Simulation summary

Formula  Symmetry  Method  Static dielectric constant
MnNiMg14O16  Pmmm  r2SCAN+U and HSE06  10.3
SnSb2Se5  P1  r2SCAN and r2SCAN+rVV10  10.8
MnBiSbO6  P-31c  r2SCAN+U and PBEsol+U  27.6
Sr2ZnSb2  Cmc21  r2SCAN and r2SCAN+rVV10  16.4
Cu2LaO4  I41/a  r2SCAN and HSE06  12.8
La2SF4  P42/mnm  r²SCAN  14.7
RhFeCa3O6  R-3c  r2SCAN+U and HSE06  15.8
MgMo2O7  P21/c  r²SCAN  5.9
CaNiVO(PO4)2  Pnma  r2SCAN+U and HSE06  9.7
HfNF  P21/c  r²SCAN  21.2
La2CaSe4  I-42d  r2SCAN and r2SCAN+rVV10  20.1
Sn3Ba4O10  Cmce  r²SCAN  24.8
Al2GaCu3Se6  C2  r²SCAN  9.8
stibiocolumbite (NbSbO4)  -  r²SCAN  65.0
MnRbBr3  P63/mmc  r2SCAN+U+rVV10 and HSE06  9.6
MnTlCl3  Pnma  r2SCAN+U and HSE06  18.4
MnCs2P2Se6  P21/c  r2SCAN+rVV10 and PBEsol+U  8.8
CaZn2Si2O7·H2O  Aea2  r²SCAN  7.5
monoclinic GeAs  C2/m  r2SCAN and r2SCAN+rVV10  13.9
TaGaBa2O6  Fm-3m  r²SCAN  28.3
WTaCa2O6  P21/c  r2SCAN+U and HSE06  19.1
Na3OsO6H2  P21/m  r2SCAN and HSE06  7.9
spinel Sc2CdSe4  -  r2SCAN and r2SCAN+rVV10  15.5
Ag2SrSiSe3S  P1  r2SCAN and r2SCAN+rVV10  12.7